First-principles data

| crystal | case | theory | remark | energy relative to the adsorbed state F* [eV] |
|---|---|---|---|---|
| atomic fluorine incorporated interstitially just below the Si-terminated (111) facet of NiSi2 | F coverage 9.8 atoms/nm² (5 per cell), most weakly bound atom at its most stable site 2.58–5.16 Å below the surface, the rest staying adsorbed | BEEF-vdW on rescaled rev-vdW-DF2 geometries | the same calculation in rev-vdW-DF2 missed its lab check on pure metals; reference state: metastable, as a structure with another adatom moved lies lower | 3.48 |
| F absorbed interstitially beneath the Si/Ti mixed-terminated (131) surface of C54-type TiSi2 | axes a < b < c, the most weakly bound atom of an adsorbed layer of 9.5 F atoms/nm² (7 per cell), with the others left on the surface, most stable site up to 2.15 Å deep | r2SCAN+rVV10 on rescaled rev-vdW-DF2 geometries | the same calculation in rev-vdW-DF2 missed its lab check on pure metals; metastable, as a structure with a displaced host atom lies over 1 eV lower; reference state: metastable, as a structure with a displaced host atom lies lower | 3.29 |